Calculations on Hf2TaZr3GaBi2 (Amm2) with r2SCAN (remark: doubtful: the reference from which the result counts may be unsound) yield a formation energy referenced to the P-62m phases of Hf3Zr3GaBi2 and Ta3Zr3GaBi2 of -6.550 meV/atom.
Calculations on the (11-20) surface of CoCuAl5 (R3m) (7.0 Å film) with optPBE-vdW (remark: doubtful: it includes the strain energy of another functional's geometry) yield an E_surf of 1.2 J/m².
Calculations on Hf substituting for Sc (6-fold site) in Sc2Ir (Fd-3m) (1 in 16) with r2SCAN yield a ΔE_sub of -0.2 eV.
Calculations on orthorhombic GaPd4Y2Ge3 (C222) with r2SCAN yield a density of states within about 0.4 eV of the Fermi energy of 0.464 states/eV per atom.